DFT results

HSE06 run on Sb_Si at the N_2O≡Si• dangling-bond site near the Si4O5N2/Si(001) interface, 4.1 Å from interface 1 on the amorphous Si4O5N2 side (remark: one site in one model) finished: net spin moment of the cell at charge 0 = 0.00 Bohr magnetons, nearest-neighbor distance of the Sb atom, to O, charge state 0 = 1.978 Å, intrinsic atomic orbital charge, Sb atom, q = 0 = 1.37 e
rev-vdW-DF2 run on TaBr5* → TaBr4* + Br* on H-precovered, Si-terminated TaSi2(10-12) (13.8 H/nm²), 1.53 nm² of surface per periodic cell (remark: this method missed its lab check on clean surfaces' barriers; any barrier to entering the layer is left out) finished: transition-state energy referenced to the vapour-phase reactant = -0.41 eV
ωB97M-V//ωB97X-D3(BJ) run on the gas-phase dissociative electron attachment e⁻ + CrCp(CO)(NO) → Cr(CO)(NO)⁻ + Cp (remark: not checked against measurements; spin-contaminated; a ground state's spin is unsure) finished: Eth (thermochemical, 0 K) = 2.69 eV
HISS run on O vacancy near the interface of amorphous HfO2 on one-layer WSe2, within amorphous HfO2 at 2.0 Å from interface 1, bonded neighbors of site: 3 Hf, EF − EV(monolayer WSe2) = 0, vs. molecular O2 (remark: one site in one model; the defect moves or rebonds away from this site; includes a wider rearrangement of the stack; a lower structure may be missing; not checked against measurements) finished: formation energy for a defect charge of +2 = 3.02 eV
ωB97M-V/SMD//B3LYP-D4 run on aqueous cleavage of the Si-Ge bond of SiH-Ge at a corner of a ten-atom cage cut from silicon and capped with H, as on a (111) face, with Si elsewhere (a cluster model of SiGe) by HF, explicit solvation by 3 further H2O, 1 mol dm⁻³ etchant, by an associative mechanism (remark: this method missed its lab check; no saddle was found, so a constrained structure stands in for it) finished: Gibbs energy at 25 °C of the second transition state, where the silicon–germanium bond breaks, referenced to infinitely separated reactants = 111.9 kJ/mol
HSE06 run on O vacancy near the amorphous SiO2/β-Ga2O3(-201) interface, 3.1 Å into the amorphous SiO2 from interface 2, at a site bonded to 2 Si, Fermi level at the VBM of β-Ga2O3, against O2 molecules (remark: one site in one model; includes a wider rearrangement of the stack; its rebonding leaves an atom further out short of a bond; not converged with the cell's size; not checked against measurements) finished: formation energy for a defect charge of +2 = -0.91 eV
collision-limit rate theory on r2SCAN-D4//ωB97X-D3(BJ) run on vapor-phase conversion of AlF3 and SnCl4 into AlClF2 and SnCl3F by exchange of ligands (remark: not checked against measurements; no saddle was found, and the real rate may be far lower) finished: log10 of an upper limit on the rate constant (cm³ molecule⁻¹ s⁻¹) at 100 °C in the high-pressure limit = -15.3, log10 of an upper limit on the rate constant (cm³ molecule⁻¹ s⁻¹) at 200 °C in the high-pressure limit = -13.8, log10 of an upper limit on the rate constant (cm³ molecule⁻¹ s⁻¹) at 300 °C in the high-pressure limit = -12.8, log10 of an upper limit on the rate constant (cm³ molecule⁻¹ s⁻¹) at 400 °C in the high-pressure limit = -12.0
HSE06 ΔSCF on r2SCAN+rVV10 geometries run on amorphous HfO2 with 6.7 F per nm², surface Hf atom (bonded to 6 O, and to F of the adsorbate; 3.7 Å below the adsorbate-free surface's top heavy atom) beside intact adsorbed MoF6, coverage 0.84 per nm² (remark: its lab check passed, but had no case like this; one small patch, and a learned potential made the glass; the surface is metastable, as it has a lower form; its calibration, in a metal, may not carry over; a bond of the surface opens; less sure for a transition metal in a compound) finished: Hf 4f7/2 binding energy (referenced to the vacuum level of the adsorbate-free surface, calibrated to one measured line) = 22.18 eV
PBEsol on HSE06 geometries run on wurtzite aluminum nitride, Si–Zn complex (Si_Al–Zn_Al), charge +1, spin 1/2, about C1 symmetry, nucleus: Si with 4 N at 1.74 to 1.79 Å, part of the defect, 3.76 Å from the atom with the most spin finished: Voronoi spin population of the atom = 0.000 electrons
LAK on r2SCAN geometries run on In-Zn-O in the amorphous phase (In:Zn at. ratio 5:1), O atom (bonded to 2 In and 2 Zn at 1.97 to 2.28 Å), pristine structure from quench run 4 (remark: such values missed their lab check; a learned potential made the glass; the sign means little, as η is near 1) finished: ¹⁷O C_Q = -3.05 MHz
HISS run on nitrogen dangling bond with three Ga neighbours plus an added F atom, near the interface of a HfO2 on GaN(0001) stack, 1.2 Å deep in GaN, interface 2, N-face (000-1) GaN/HfO2 (remark: one site in one model; the site was built around H, so may be tight; a lower structure may be missing; the passivant also bonds to other atoms; not checked against measurements) finished: energy gain on capture of a free F atom (positive if bound) without change of the charge state 0 = 2.26 eV, binding energy relative to an isolated F atom (positive if bound) with the Fermi level at the valence band maximum of GaN = 2.26 eV
r2SCAN run on Ga-Zn-O in the amorphous phase (Ga:Zn at. ratio 2:1), Zn atom (with a share of the trapped electrons; neighbours O at 1.95, 1.98 and 2.03 Å; nearest metal Zn at 2.45 Å; 2.58 Å from the defect) at interstitial H (charge -1; as a hydroxyl; nearest metals Zn at 2.3 Å, Ga at 2.4 Å, Ga at 2.5 Å, Zn at 2.6 Å and Ga at 3.3 Å) (remark: a learned potential made the glass; it may ionize in a larger cell; metals trap two of the electrons) finished: Δns in the atomic sphere relative to the same atom without the defect = 0.06
r2SCAN+rVV10//rev-vdW-DF2 run on reaction AlCl3* → AlCl2* + Cl* on Al-terminated γ-TiAl(110) precovered with 8.8 Cl per nm², 1.37 nm² of surface per periodic cell (remark: the same calculation in rev-vdW-DF2 missed its lab check on clean surfaces' barriers; the surface itself rearranges; the layer rearranges into a higher form than its reference, and a lower one may exist; an adsorbed state may be short-lived; the layer has a lower arrangement that the search missed; the search may have missed a lower arrangement of the layer; may include a further rebuilding of the surface; the layer is metastable; only an estimate, as no saddle converged; the slab's lower magnetic state isn't used) finished: reaction barrier measured from the adsorbed reactant = 1.24 eV
r2SCAN+rVV10//rev-vdW-DF2 run on conversion of adsorbed Ru(acac)2(CO)2 into adsorbed Ru(acac)2(CO) plus adsorbed CO on Ru(0001) covered beforehand with 7.5 O per nm², 1.59 nm² cell, acac: acetylacetonate (remark: the same calculation in rev-vdW-DF2 missed its lab check on clean surfaces' barriers; any barrier to entering the layer is left out) finished: transition-state energy referenced to the vapour-phase reactant = -2.25 eV
r2SCAN run on amorphous phase of InGaZnO4 (3 K/ps quench), Ga atom (with a share of the trapped electrons; neighbours O at 1.91, 1.93 and 1.97 Å; nearest metal Zn at 2.42 Å; 3.77 Å from the defect) at interstitial H (charge -1; as a hydroxyl; nearest metals Zn at 2.5 Å, In at 2.6 Å, In at 2.7 Å, In at 2.7 Å and In at 2.7 Å) (remark: not checked against measurements; a learned potential made the glass; metals trap two of the electrons, and in HSE06 such forms are almost never as stable as charge +1; includes a lasting rearrangement of the glass; without the cell's charged background, about 0.2 eV higher per unit of positive charge; with the core hole its sign may differ) finished: ΔEB(Ga 1s, initial state) with respect to the pristine-film Ga average = -0.10 eV, ΔEB(Ga 1s, initial state) with respect to the same site in the defect-free cell = -0.04 eV
B3LYP-D4/C-PCM run on first transition state in the aqueous cleavage of the B-O bond of B(OH)2-OSi(OH)3 (a cluster model of borosilicate glass) by HF2⁻, 4 further explicit waters, etchant at 1 mol/L, associative path; at this point: B-F forms and H transfer finished: B-O bond distance (bond to the leaving group) = 1.404 Å, imag. freq. (abs. value) = 262 cm^-1, d(B–F) of the forming bond = 1.926 Å, angle θ between the incipient bond and the bond to the leaving group (LG) = 100 °
HSE06 run on missing O atom near the interface of amorphous ZrO2 with amorphous Al2O3, 2.0 Å into a-ZrO2 from interface 1, 3 Zr neighbors, EF = E_VBM(a-ZrO2), O2 molecule reference (remark: one site in one model; not checked against measurements) finished: formation energy for a defect charge of 0 = 6.29 eV
RPBE run on carbon substituted on a Si site at the CSL interface between C54-type TiSi2(001) and Ru(0001), 0.79 nm²/solute atom, surface cells 1:3, twist θ = 29.9°, ε(Ru) = 2% and 1.4%, a < b < c (remark: the same calculation in r2SCAN missed its lab check; an idealized interface, with no sites tried inside the Ru; may depend strongly on the coverage; the conductor would break within itself first) finished: change in ideal work of separation per segregant atom, Rice-Wang thermodynamic model, segregant on the TiSi2 fracture surface (negative if embrittling) = -1.69 eV
LC-ωPBE-D3(BJ)/SMD//B3LYP-D4 run on the aqueous cleavage of the B-O bond of BF2-OSi(OH)3 (a cluster model of borosilicate glass) by H2PO4⁻, 3 further explicit waters, etchant at 1 mol/L, an alternative to the lowest path found, associative path (remark: this method missed its lab check; rough, as a constrained structure stands in for a saddle) finished: free energy of activation ΔG_act (25 °C, max. rise from reactants or any prior minimum) = 82.4 kJ/mol
PBEsol run on polar orthorhombic (Pca21) HfO2 with N on 3.12% of the anion sites and compensating vacancies on 1.56% of the O sites, clamped to the polar phase's (001) plane at 0% biaxial strain, in its own lowest orientation, Hf32O61N2 cell (remark: not checked against measurements) finished: min(apc, bpc, cpc) = 5.020 Å, median of the three pseudocubic lattice parameters = 5.060 Å, longest pseudocubic lattice parameter = 5.224 Å
r2SCAN+rVV10 run on amorphous Si2N2O (NH2: 1.7 nm⁻², OH: 3.4 nm⁻², NH: 3.4 nm⁻²), Hf atom (bonded to 4 O, and to O of the surface) of intact adsorbed Hf(OMe)4, surface coverage 0.85 nm⁻² (remark: one small patch, and a learned potential made the glass; the surface is metastable, as it has a lower form) finished: shortest Hf–O bond = 1.91 Å, maximum Hf–O bond length = 2.05 Å, d(Hf–O_surf) = 2.24 Å, height along the surface normal, measured from the adsorbate-free slab's topmost heavy atom = 0.9 Å
RPBE ΔSCF on r2SCAN+rVV10 geometries run on clean NiSi(010) slab (Miller indices referred to the Pnma cell with b shortest), B atom (bonded to 3 H, and to Si and 2 Ni of the surface) of intact adsorbed BH3, surface coverage 0.89 nm⁻² (remark: not checked against measurements; the thin slab distorts; the surface is metastable, as it has a lower form) finished: B 1s BE shift from B with 3 bonded H neighbors in BH3 vapor (WF of the adsorbate-free surface added) = -4.65 eV
r2SCAN+rVV10 run on w-ZnO with 2.08% Ce and 2.08% compensating vacancies on the cation sublattice, no applied stress, one quasirandom Zn46CeO48 supercell, single-domain homogeneous reversal by way of the h-BN-type structure (remark: this method missed its lab check; real films switch at far lower fields) finished: ideal coercive field from the steepest point of the switching energy profile, forward = 16.9 MV/cm, homogeneous-switching coercive field from the path's steepest slope, backward = 17.0 MV/cm
r2SCAN run on InGaZnO4 (R3m) with Ce on 11.1% of the In sites (1.4×10²¹ cm⁻³), crystal with Ga and Zn in separate layers, periodic array of neutral dopants, at the undoped r2SCAN lattice, no spin-orbit coupling (remark: not checked against measurements; dopant states pin the Fermi level, so the carrier count is an estimate) finished: mag. moment/dopant = 0.75 Bohr magnetons, local magnetic moment of Ce = 0.69 Bohr magnetons, magnetic moment μNN on the neighbors of Ce = -0.04 Bohr magnetons
optB88-vdW on rev-vdW-DF2 geometries run on uncoated GaN(10-10) substrate, ordered monolayer of the carboxylic acid C7HF5O2 (R-COOH → RCOO* + H*, R = pentafluorophenyl, H* on a surface anion), 2-molecule cell, 4.06 molecules/nm² (remark: this kind of calculation missed its lab check; such changes were mostly too negative) finished: work function shift ΔΦ on coating (vacuum-level step, excluding band bending) = 0.44 eV
r2SCAN+rVV10 run on P42/nmc tetragonal HfO2, Be on 3.12% of cation sites, compensating O vacancies on 1.56% of O sites, in-plane lattice fixed to the polar phase's (111) plane at -2% biaxial strain, most stable orientation of this phase, one Hf31BeO63 special quasirandom structure (remark: the tetragonal cell is distorted, and is tetragonal only on average) finished: density ρ = 10.384 g/cm^3, ω_eff of the polar phonons = 261 cm^-1
r2SCAN run on tetragonal STO, Cd at the Ti position, overall spin moment 1 μB when the defect charge is -1, 0 μB when it is -2 (remark: one charge is never the lowest (negative U); one charge would lose its carrier to a band; depends on the cell's size; may include a distortion of the host itself; such energies were too low in their lab check) finished: vertical luminescence energy for conduction-band electron capture, initial defect charge -1 = 1.69 eV, vertical photoionization energy for hole emission from charge state -1 = 0.61 eV
harmonic transition-state theory on optB88-vdW//rev-vdW-DF2 run on reaction TiCpCl3* → TiCl3* + (Cp)* on Al-terminated Al3Ti(110) precovered with 5.0 C2H5 per nm², 1.4 nm² of surface per periodic cell (remark: the same calculation in rev-vdW-DF2 missed its lab check on clean surfaces' barriers; the program warned about an electronic state; the layer rearranges into a higher form than its reference, and a lower one may exist; a lower path, on which other bonds change too, may exist; may be too fast, as any rise to the separated fragments isn't counted) finished: 200 °C forward rate constant, log10(k/s⁻¹) = -24.8, 300 °C forward rate constant, log10(k/s⁻¹) = -18.1, 400 °C forward rate constant, log10(k/s⁻¹) = -13.4, log10 of the reactive uptake coefficient at 300 °C, excluding site blocking by the layer = -30.1
HSE06 (partly with r2SCAN force constants) + T-matrix and Boltzmann transport run on cubic zinc telluride, Ge at the Te position, -2 charge state, 1 × 10²⁰ defects per cm³, excluding phonon scattering by free carriers (remark: the same calculation in r2SCAN missed its lab check on dopants that give free carriers; the defect's scattering is probably a little low; the change in the bonds probably reaches beyond the atoms calculated) finished: defect contribution to the mean phonon scattering rate at 0.5 THz = 0.049 ns⁻¹, defect contribution to the mean phonon scattering rate at 1 THz = 1.3 ns⁻¹, defect contribution to the mean phonon scattering rate at 1.5 THz = 44 ns⁻¹, defect contribution to the mean phonon scattering rate at 2 THz = 31 ns⁻¹
r2SCAN run on amorphous In-Ga oxide (In:Ga = 1:5), O atom (bonded to 1 In and 2 Ga; to 2 In and 2 Ga without the defect; 3.73 Å from the defect) at an O vacancy holding one H (charge -1; as H on metal; the missing O was bonded to 1 In and 2 Ga; nearest metals In at 1.9 Å, Ga at 2.0 Å, Ga at 2.8 Å, Ga at 3.5 Å and Ga at 3.6 Å) (remark: such values missed their lab check; a learned potential made the glass; it may ionize in a larger cell; metals trap two of the electrons, and in HSE06 such forms are almost never as stable as charge +1; the sign means little, as η is near 1) finished: ¹⁷O C_Q = 3.83 MHz, quadrupolar asymmetry = 0.94
r2SCAN ΔSCF on HSE06 geometries run on Hf0.5Zr0.5O2/SiO2 on Si(001), O atom (bonded to 2 Si at 1.62 to 1.69 Å with an angle of 158°; 2.4 Å from the defect's centre; 2.2 Å into the amorphous SiO2 from the SiO2/Hf0.5Zr0.5O2 interface nearest the channel's lower face) at an O vacancy (charge 0; 0.1 Å into the amorphous Hf0.5Zr0.5O2 from the SiO2/Hf0.5Zr0.5O2 interface nearest the channel's lower face) in a stack (remark: atoms' shifts narrowly missed their lab check; one small model of the interface) finished: EB(O 1s, with defect) − EB(O 1s, same atom without defect) = -0.75 eV
ωB97X-D3(BJ) run on gaseous Ta(N(CH3)2)4(SiHCl2) finished: dipole moment = 5.41 D